Computed values

SSeTeZn₃ (space group #44) by DFT-PBEsol -> V/N 23 Å^3/atom
AlAsB₅P₅ (space group #6), Va_P× defect (site 3 of 5), 24-atom supercell by DFT-r2SCAN -> calculated energy gap between occupied and unoccupied states 0.000 eV
Ge₁₁Si₂Sn (space group #8), Siᵢ× defect, vs. pure elements, 42 atoms/cell by SevenNet-0 (machine-learned potential) -> energy of formation 1.5 eV
CuIr₄La₂Si₃ (space group #115), Va_Si× defect (4-fold site), 30-atom supercell by r²SCAN+SOC -> average DOS within approximately ±0.4 eV of the Fermi level 0.405 states/eV per atom